{"formula": "PbNb₆S₁₆", "sg": "Amm2", "case": "at p = 2 GPa", "xc": "GFN1-xTB (tight binding)", "remark": "doubtful: it relaxed to a cell whose proportions differ from the given one's by over 8%", "mean density of states in a window of roughly ±0.4 eV centred on EF [states/eV per atom]": 0.754}
{"formula": "CaAl₂P₂", "sg": "P6₃/mmc", "xc": "HSE06", "calculated direct band gap [eV]": 2.521}
{"formula": "Ba₄Cu₂Au", "sg": "P-1", "case": "ordered P-1 structure", "xc": "HSE06", "remark": "doubtful: it includes the strain energy of another functional's geometry", "total energy with respect to the C2/m-ordered phase [meV atom⁻¹]": -10.54}
{"formula": "WSi₈", "sg": "I4/mmm", "case": "same cell size and shape as WAl₈", "xc": "r²SCAN+SOC", "mean density of states in a window of roughly ±0.2 eV centred on EF [states/eV per atom]": 0.388}
{"formula": "MoRu₄Al₃", "sg": "P4/mmm", "xc": "GGA-PBEsol", "mean density of states in a window of roughly ±0.2 eV centred on EF [states/eV per atom]": 0.423, "Voigt–Reuss–Hill shear modulus [GPa]": 116.4, "E_VRH [GPa]": 301.5, "C11 [GPa]": 407.7, "C12 [GPa]": 163.4, "C13 [GPa]": 162.8}
{"formula": "WHfSSe₂Te", "sg": "P3m1", "xc": "HSE06", "remark": "doubtful: it includes the strain energy of another functional's geometry", "E_form [eV/atom]": -0.85}
{"formula": "Au₂Pb₅", "sg": "R-3m", "case": "at p = 1.5 GPa", "xc": "EAM (force field)", "atomic volume [Å³/atom]": 29.1}
{"formula": "C₂H₈N₄O₃", "sg": "P2₁/c", "case": "at p = 2 GPa", "xc": "optB86b-vdW", "remark": "doubtful", "electron band mass [m0]": 2.22}
{"formula": "Re2CrMn3", "sg": "R-3m", "xc": "GGA-PBEsol", "E_form [eV/atom]": -0.14}
{"formula": "Ti₃SiB", "sg": "Cmcm", "xc": "GGA-PBEsol", "mean density of states in a window of roughly ±0.2 eV centred on EF [states/eV per atom]": 0.721, "Voigt–Reuss–Hill shear modulus [GPa]": 48.72, "E_VRH [GPa]": 131.4, "Hill-averaged Poisson ratio": 0.348, "longitudinal wave speed cL in a polycrystal [km/s]": 6.907, "S-wave velocity of the polycrystalline material [km/s]": 3.335}
{"formula": "ZnMg₄SeTe₄", "sg": "Imm2", "xc": "GGA-PBEsol", "directionally averaged hole effective mass (harmonic mean) [m0]": 0.409}
{"formula": "MnFe₅CoGe", "sg": "P2/m", "case": "P2/m ordering, 29% unlike pairs", "xc": "GGA-PBEsol", "mean density of states in a window of roughly ±0.4 eV centred on EF [states/eV per atom]": 1.022, "spin polarization near EF [%]": 2.94, "maximum local spin moment [μB]": 2.401, "total energy with respect to the Pm-ordered phase [meV atom⁻¹]": 3.167}
{"formula": "Re₃Fe", "sg": "P6₃/mmc", "case": "same cell size and shape as Mn₃Fe", "xc": "HSE06", "calculated Eg [eV]": 0.00}
{"formula": "Cs₄Ag₂AsP", "sg": "Amm2", "xc": "HSE06", "calculated direct band gap [eV]": 1.655, "directionally averaged hole effective mass (harmonic mean) [m0]": 1.195}
{"formula": "AgAlSeSO₈", "sg": "C2/m", "case": "C2/m ordering, 0% unlike pairs", "xc": "GGA-PBEsol", "atomic volume [Å³/atom]": 12.8}
{"formula": "C₂₀H₁₄P₂O₂", "sg": "P-1", "xc": "HSE06+D3(BJ)", "remark": "doubtful: it includes the strain energy of another functional's geometry", "E_form [eV/atom]": -0.04}
{"formula": "CrPt₄Ni₃", "sg": "I4/mmm", "xc": "GGA-PBEsol", "Voigt–Reuss–Hill shear modulus [GPa]": 113.2, "E_VRH [GPa]": 295.1, "C11 [GPa]": 372.2, "C12 [GPa]": 212.3, "C13 [GPa]": 192.3, "C33 [GPa]": 330.4}
{"formula": "V2MoFe", "sg": "Fm-3m", "xc": "MACE-MPA-0 (machine-learned potential)", "lowest optical-branch frequency at the BZ center (negative for an imaginary mode) [cm^-1]": 234.0}
{"formula": "Hf₂MnPt₉", "sg": "P4/mmm", "case": "AFM stacking of FM (100) layers", "xc": "r²SCAN", "total magnetic moment per atom [μB/atom]": 0.00}
{"formula": "Ti4Nb4W4CoCu3", "sg": "P-43m", "xc": "MACE-MPA-0 (machine-learned potential)", "atomic volume [Å³/atom]": 15.6}
{"formula": "Fe₂Ni₉As", "sg": "P4/mmm", "case": "at p = 7.5 GPa", "xc": "PBEsol+DMFT", "maximum dynamically screened moment of a d shell in the paramagnetic state [μB]": 2.489, "largest instantaneous d-electron local moment [μB]": 2.721}
{"formula": "rock-salt HfN", "sg": "Fm-3m", "xc": "MACE-MPA-0 (machine-learned potential)", "E_form [eV/atom]": -1.82, "lab value": "formation enthalpy -88.2 kcal/mol (B1, 298 K)"}
{"formula": "Eu2H3Cl", "sg": "P-3m1", "case": "+1.6% biaxial strain in the (0001) plane", "xc": "GGA-PBEsol", "maximum local spin moment [μB]": 6.660, "strain energy Es [meV atom⁻¹]": 2.628, "average in-plane stress (tensile positive) [GPa]": 1.739}
{"formula": "NaSrHgBi", "sg": "F-43m", "case": "under biaxial strain of -1.5% in the (001) plane", "xc": "LDA", "remark": "doubtful: the gap is so narrow that the bands may be inverted", "directionally averaged hole effective mass (harmonic mean) [m0]": 0.170}